DFT results

Cs$_{3}$RhH$_{4}$ in I4/mmm, #139; r²SCAN; volume: 21.7 Å³ per atom